DFT results

compound; space group; system; functional; work function [eV]
GaGeO2 (01-15); R-3m; -; r²SCAN; 4.92
Heusler Pd2ZrAl (211); -; -; r²SCAN; 3.85
SrSm2FeS5 (101); I4/mcm; -; r²SCAN; 4.82
Sc2TiPt3 (110); Immm; -; PBEsol; 3.85
Co2Ni5 (31-2); C2/c; -; r²SCAN; 4.78
LaNi2Si (0001); R-3m; spin polarization neglected; r²SCAN; 1.79
Ti3Ir3Al2 (11-20); R3m; -; r²SCAN; 4.47
Zr4CuP; P4/mcc; (310) surface; r²SCAN; 3.62
Sc6In2O; Fm-3m; (111) surface; r²SCAN; 3.82
Th5RuSb3 (21-30); P63/mcm; -; r²SCAN+rVV10; 3.64
CoTh3Te2; C2/m; (021) surface, no spin; r²SCAN; 3.38
Sr2Pt4Si2As (112); I-4m2; -; r²SCAN; 3.96